Calculated properties

* TaScP2 (space group R-3m): MACE-MPA-0 (machine-learned potential) energy of formation -1.06 eV per atom